First-principles data

We ran B3LYP-D4/C-PCM on the second transition state in the aqueous cleavage of the Ti-O bond of Ti(OSiH3)2(OH)-OSiH3 (a cluster model of a silicate of Ti) by H3PO4 (3 further explicit waters, etchant at 1 mol/L, a path on which the metal first binds the new group; at this point: H transfer) and found that its Ti-O bond distance (bond to the leaving group) is 2.049 Å and its imaginary frequency magnitude is 518 1/cm.
We ran RPBE on rescaled rev-vdW-DF2 geometries on interstitial O in the subsurface of Sc-terminated ScSi(010) (axes c < a < b, the most weakly bound atom of an adsorbed layer of 10.3 O atoms/nm² (6 per cell), with the others left on the surface, most stable site up to 2.15 Å deep) (remark: the same calculation in rev-vdW-DF2 missed its lab check on pure metals; a whole plane shifted sideways, so it may depend on the slab's size; metastable, as a structure with another adatom moved lies lower; reference state: metastable, as a structure with a displaced host atom lies lower) and found that its energy with respect to surface-adsorbed O is 0.70 eV.
When Sn-O bond breaking by H2O2(aq), without O-O scission, in SnO modeled as a Sn(OH)-OSnOH cluster (pathway with the entering group first bound to the metal, at 1 M etchant with 3 more explicit waters) is calculated with ωB97M-V/C-PCM//B3LYP-D4 (remark: this method missed its lab check; the change with temperature is unreliable; the metal has fewer neighbors than in many solids, so may react far more easily than its film; the metal may hold too few waters; ωB97M-V's barriers on metals are below measured ones; forms with a further bridge, which can be much lower, were left out), the base-10 logarithm of the per-bond Eyring rate in s⁻¹ at 80 °C and an etchant concentration of 1 mol L⁻¹ is 7.2.
We ran RPBE on rescaled r2SCAN geometries on a freestanding NW (wire axis ∥ [100], D = 0.6 nm) of ScAl (Pm-3m, no. 221) (wire stoichiometry Al3Sc2, 5 atoms in the 1D unit cell) (remark: functionals differ widely on its moments) and found that its Fermi-level DOS per atom is 1.15 states/(eV atom).
When Co substituting for Al at the Σ9 (221)[1-10] symmetric tilt grain boundary in CsCl-type RuAl (substituting on the most compressed Al site, one solute atom per 0.80 nm²) is calculated with DFT (r2SCAN) (remark: not checked against measurements), the bulk-to-segregation-site energy difference for the solute, substitutional in bulk RuAl as reference (negative = exothermic segregation) is -0.19 eV.
When the silicon vacancy on the silicon/tungsten-terminated (103) face of WSi2 in the C11b structure (ideal truncation of the bulk crystal) is calculated with RPBE (remark: not checked against measurements; this ideal face wouldn't be stable in equilibrium; may not be converged with the cell's size), the effective formation energy E_f,eff at T = 300 °C, referenced to the stoichiometric bulk is 1.28 eV.
We ran ωB97M-V/C-PCM//B3LYP-D4 on the aqueous cleavage of the Si-C bond of Si(OH)2F-CH2SiH3 (a cluster model of SiC or SiCO) by F⁻ with NH4⁺ (1 M pre-complexed etchant, +3 explicit H2O, associative route) (remark: this method missed its lab check) and found that its Gibbs free energy barrier at 25 °C (largest rise from the reactants or any preceding minimum) is 144.1 kJ mol⁻¹ and its decadic logarithm of the Eyring–Polanyi rate per bond in s⁻¹ at 25 °C with the pre-formed etchant complex at 1 mol dm⁻³ is -12.5.
When the reaction CNH2* → CNH* + H* on Al/Cu-terminated θ-CuAl2(101) is calculated with optB88-vdW//rev-vdW-DF2 (remark: not checked against measurements), the reaction energy with each species adsorbed separately is -0.13 eV.
We ran BEEF-vdW on rev-vdW-DF2 geometries on an ordered monolayer of the alkyne C14H26 (R-C≡CH → RCC* + ½ H2, R = dodecyl) on bare (110) surface of NiAl (Γ = 3.46 molecules nm⁻², 2/cell) (remark: not checked against measurements) and found that its energy of reaction per attached molecule starting from the unfunctionalised substrate and the gas (negative if downhill) is -1.38 eV and its substrate work function before coating is 4.91 eV.
When a Br atom (bonded to Ta of the surface; accepting an H bond from O) of reacted HBr (split into Br (on Ta) and H (on O)) on OH-terminated amorphous Ta2O5 (4.7 OH nm⁻²) (adsorbate coverage of 0.79 per nm²) is calculated with r2SCAN on r2SCAN+rVV10 geometries (remark: one small patch, and a learned potential made the glass; the surface is metastable, as it has a lower form; other products may be lower), the Br Bader charge (ground state) is -0.66 e, the Bader charge of Br with the core hole (hole charge included) is 0.07 e and the adsorbate Bader electron gain in the core-hole state (overstates charge transfer) is 0.27.
We ran DFT (r2SCAN) on GaAs (F-43m) with F on 6.25% of the As sites (1.4×10²¹ cm⁻³) (periodic array of neutral dopants, at the undoped r2SCAN lattice, site symmetry mm2) (remark: not checked against measurements; the host is distorted throughout the cell) and found that its mean radius R1 of the first coordination shell of F is 2.535 Å, its shortest F nearest-neighbor distance is 2.022 Å, its longest F nearest-neighbor bond length is 3.049 Å, its F off-center displacement is 1.18 Å, its mean undoped-host bond length at the substitution site is 2.454 Å and its theoretical ΔEg from dopant-induced strain only is 0.139 eV.
We ran harmonic transition-state theory on rev-vdW-DF2 on CO release from adsorbed Rh(acac)(CO)2, leaving Rh(acac)(CO)* and CO*, over Rh(211) at a precoverage of 5.6 CH3 per nm² (1.78 nm² cell, acac: acetylacetonate) (remark: this method missed its lab check on clean surfaces' barriers; may be too fast, as any rise to the separated fragments isn't counted) and found that its log₁₀ of the forward rate constant kf (s⁻¹) at 200 °C is 11.7, its log₁₀ of the forward rate constant kf (s⁻¹) at 300 °C is 12.0, its log₁₀ of the forward rate constant kf (s⁻¹) at 400 °C is 12.2 and its log₁₀ of the reaction probability per gas-surface collision at 300 °C, without blocking by the layer is 0.0.
When oxygen interstitial (O_i) in amorphous InGaZnO4 (mean over 3 sites with 1 Ga + 2 Zn around the defect's anion) is calculated with hybrid DFT (HSE06) (remark: a learned potential made the glass; not checked against measurements; it may sooner change its charge at some sites; a lower hop is often missed), the lowest single-hop barrier (charge -2, the spare oxide ion moves on) is 1.06 eV.
When an O atom (bonded to 3 In and 1 Zn; 3.73 Å from the defect) at interstitial H (charge -1; as H on metal; nearest metals Zn at 1.7 Å, In at 1.9 Å, Zn at 2.6 Å, In at 3.2 Å and In at 3.3 Å) in amorphous mixed oxide of indium, gallium and zinc in the atomic proportions 5:1:3 is calculated with DFT (r2SCAN) (remark: such values missed their lab check; a learned potential made the glass; usually not the lowest form at this charge; includes a lasting rearrangement of the glass; the sign means little, as η is near 1), the electric quadrupole coupling constant C_Q of the O-17 nucleus is -2.76 MHz and the asymmetry ηQ of the quadrupole coupling tensor is 0.91.
When a Zn atom (bonded to 4 O; 2.92 Å from the defect) at an O vacancy (charge +2; the missing O was bonded to 1 Ga and 3 Zn; nearest metals Ga at 2.1 Å, Zn at 2.7 Å, Zn at 2.8 Å, Zn at 2.9 Å and Ga at 3.2 Å) in amorphous Ga-Zn oxide (Ga:Zn = 1:1) is calculated with DFT (r2SCAN) (remark: such values missed their lab check; a learned potential made the glass; includes a lasting rearrangement of the glass; the sign means little, as η is near 1), the zinc-67 quadrupolar coupling C_Q is 19.7 MHz and the asymmetry ηQ of the quadrupole coupling tensor is 0.95.
We ran HISS on the (v_In–F_O) defect complex in bixbyite In2O3 (Ia-3, no. 206) (6-fold O-coordinated In site, mean distance 2.19 Å, total magnetic moment 1 μB for q = +1 and 0 μB for q = 0) (remark: one charge is never the lowest (negative U); the host also self-traps holes; such values missed their lab check) and found that its spectral width of the emission at T = 0 K (h⁺ capture, initial q = 0) is 0.55 eV.
When N vacancy close to the Al0.25Ga0.75N(0001)/Al2O3 interface (at a depth of 4.0 Å in Al0.25Ga0.75N, measured from interface 1 between its Ga face (0001) and Al2O3) is calculated with TASK (remark: one site in one model; the same calculation in HSE06 missed its lab check), the energy of the +3/+1 transition level relative to the valence-band edge of Al0.25Ga0.75N is 0.00 eV, the energy of the +1/0 transition level relative to the valence-band edge of Al0.25Ga0.75N is 2.92 eV and the energy of the 0/-1 transition level relative to the valence-band edge of Al0.25Ga0.75N is 3.18 eV.
We ran HSE06 on r2SCAN geometries on an O atom (bonded to 4 In; 3.61 Å from the defect) at interstitial H (charge -1; as a hydroxyl; nearest metals In at 2.5 Å, In at 2.7 Å, In at 2.8 Å, In at 3.2 Å and In at 3.3 Å) in amorphous mixed oxide of indium, gallium and zinc in the atomic proportions 4:1:1 (remark: such values missed their lab check; a learned potential made the glass; metals trap two of the electrons, and in HSE06 such forms are almost never as stable as charge +1; includes a lasting rearrangement of the glass; the sign means little, as η is near 1) and found that its electric quadrupole coupling constant C_Q of the O-17 nucleus is -2.54 MHz.
We ran DFT (r2SCAN) on an In atom (bonded to 5 O; 2.96 Å from the defect) at an O vacancy (charge 0; the missing O was bonded to 3 In and 1 Zn; nearest metals In at 2.0 Å, In at 2.1 Å, In at 2.5 Å, Zn at 2.8 Å and In at 3.0 Å) in non-crystalline In-Zn oxide of metal composition In:Zn = 2:1 (remark: not checked against measurements; a learned potential made the glass; it may ionize in a larger cell; with the core hole its sign may differ) and found that its In 1s XPS binding energy shift (initial-state approximation) referenced to the mean of all In sites in the defect-free film is 0.34 eV and its change in the atom's initial-state In 1s binding energy on introducing the defect is -0.04 eV.
When chlorine interstitial (Cl_i) in amorphous Ga2O3 (mean value over the sites) is calculated with r2SCAN + transition-state theory (remark: a learned potential made the glass; not checked against measurements; a lower hop is often missed; one hop doesn't show how mobile it is), the log10(rate/s⁻¹) of the lowest-barrier Cl hop to a new site, q = -1, T = 100 °C is -10.9, the log10(rate/s⁻¹) of the lowest-barrier Cl hop to a new site, q = -1, T = 250 °C is -4.1 and the log10(rate/s⁻¹) of the lowest-barrier Cl hop to a new site, q = -1, T = 400 °C is -0.3.
When a Fe_Si center in β-Si3N4 (lowest-energy configuration for each charge state) is calculated with hybrid DFT (HSE06) (remark: the supercell may bias an open shell's anisotropy; not checked against measurements), the strain derivative of the defect formation energy, dE_f/dε, for biaxial tension in the (001) plane, q = -2, EF at the VBM is -215 meV/%, the dE_f/dε for uniaxial stress ∥ [100] (ε > 0 in tension, q = -2, EF = E_VBM, min. over orientations) is -96 meV/% and the maximum strain derivative of the defect formation energy over orientations, uniaxial tension along [100], charge state -2, Fermi level at the VBM is -29 meV/%.
When Pca2₁ HfO2 with 18.8% Ho on cation sites, compensated by vacancies on 4.69% of O sites (zero stress, single Hf26Ho6O61 SQS, single domain, axis 1 ∥ long axis, axis 3 ∥ P (fluorite reference)) is calculated with DFT (r2SCAN) (remark: not checked against measurements; the polar phase is strongly distorted), the elastic stiffness C11 is 341 GPa, the elastic stiffness C22 is 400 GPa, the elastic stiffness C33 is 399 GPa, the elastic stiffness C23 is 133 GPa, the elastic stiffness C13 is 112 GPa and the elastic stiffness C12 is 124 GPa.
When the etch step (*Ge)GeH(OH)2 + HF(g) + H2O(g) → *GeH + GeHF(OH)2(g) + H2O(g) (HF breaking the last Ge-Ge back bond, with H2O as the proton's relay) on Ge(111) with a single hydrogen atom chemisorbed on each first-layer germanium atom (1.25 nm² supercell) is calculated with HSE06-D3(BJ)//r2SCAN+rVV10 (remark: not checked against measurements), the simultaneous adsorption energy of both reactant molecules (below zero when bound) is -1.10 eV, the overall reaction energy (isolated reactants to isolated products) is 0.11 eV, the adsorbed product complex energy with respect to the isolated reactants is -0.47 eV and the energy cost of releasing both volatile products from the surface into the gas phase is 0.58 eV.
When gaseous Mg(OMe)2 (name: dimethoxomagnesium) is calculated with binary-encounter-Bethe (BEB) theory on G0W0 levels//ωB97X-D3(BJ) (remark: not checked against measurements), the σ_ion (total, electron impact, 10 eV) is 0.0200 Å², the σ_ion (total, electron impact, 12 eV) is 0.797 Å², the σ_ion (total, electron impact, 15 eV) is 1.95 Å², the σ_ion (total, electron impact, 20 eV) is 4.76 Å², the σ_ion (total, electron impact, 30 eV) is 8.67 Å² and the σ_ion (total, electron impact, 50 eV) is 12.0 Å².
When a surface Al atom (bonded to 3 N, and to C of the adsorbate; 1.6 Å below the adsorbate-free surface's top heavy atom) beside reacted InMe3 (split into C2H6In (on Al and F) and CH3 (on Al)) on partially F-terminated AlN(0001) (three F to every four top Al atoms) (adsorbate coverage of 1.00 per nm²) is calculated with r2SCAN+rVV10 (remark: the slab has an unscreened polarization field; other products may be lower), the smallest bond length d(Al–N) is 1.93 Å, the largest bond length d(Al–N) is 1.94 Å and the Al(surface)-C(adsorbate) bond distance is 1.96 Å.
When the reaction Sn(SCH3)2* + F* + CH3SH(g) → Sn(SCH3)3* + HF(g) at a top Sn atom (originally bonded to 5 O and 1 F) on fluorinated rutile SnO2(110) (9.3 F/nm²) (surface unit cell of 1.29 nm²) is calculated with r2SCAN+rVV10 (remark: not checked against measurements; a state may be metastable; sensitive to the slab's thickness), the reaction energy of the ligand's uptake is -0.42 eV.
We ran HISS on a Li_Ga center in zincblende GaP (F-43m, no. 216) (μ_tot(q = -1) = 1 μB, μ_tot(q = -2) = 0 μB) (remark: this method missed its lab check) and found that its transition level ε(2-/-) measured from the VBM is 0.61 eV and its transition level ε(2-/-) measured down from the CBM is 1.93 eV.
We ran LAK on r2SCAN geometries on a Ga atom (bonded to 4 O; 3.27 Å from the defect) at an O vacancy holding one H (charge -1; as H on metal; the missing O was bonded to 4 In; nearest metals In at 2.0 Å, In at 2.2 Å, In at 2.4 Å, In at 2.6 Å and Ga at 3.4 Å) in non-crystalline In-Ga oxide of metal composition In:Ga = 2:1 (remark: such values missed their lab check; a learned potential made the glass; it may ionize in a larger cell; metals trap two of the electrons, and in HSE06 such forms are almost never as stable as charge +1; includes a lasting rearrangement of the glass) and found that its nuclear quadrupole coupling constant C_Q of ⁷¹Ga is 22.3 MHz.
We ran rev-vdW-DF2 on solid Rh(C12H15Si)(cod) (C12H15Si has SMILES C[Si](C)(C)[c-]1ccc2ccccc21) (molecular crystal, space group Pbca, 8 formula units per primitive cell, hypothetical packing copied from the Co analogue) and found that its ρ is 1.499 g/cm3, its shortest unit-cell edge is 6.579 Å, its median of the three unit-cell edge lengths is 17.365 Å and its maximum cell length is 30.901 Å.
When tetragonal (P42/nmc) HfO2 with Al on 6.25% of the cation sites and Mo on 3.12% of the cation sites (stress-free, one quasi-random Hf29Al2MoO64 cell) is calculated with hybrid DFT (HSE06) (remark: not checked against measurements; the tetragonal cell is distorted, and is tetragonal only on average), the theoretical energy band gap (counting any defect levels) is 3.8 eV.
When N on O's site near the interface of amorphous SiO2 on amorphous InGaZnO4 (6.5 Å into the amorphous InGaZnO4 from interface 1) is calculated with TASK (remark: one site in one model; includes a wider rearrangement of the stack; an unsure charge correction; the same calculation in HSE06 missed its lab check), the Fermi level above the amorphous InGaZnO4 VBM at which charge states +4 and -1 have equal formation energy is 1.26 eV.
We ran HSE06 on r2SCAN geometries on an O atom (bonded to 3 In and 1 Ga at 1.91 to 2.44 Å) in amorphous mixed oxide of indium, gallium and zinc in the atomic proportions 2:3:1 (pristine, quenched model 8) (remark: such values missed their lab check; a learned potential made the glass) and found that its electric quadrupole coupling constant C_Q of the O-17 nucleus is 3.15 MHz.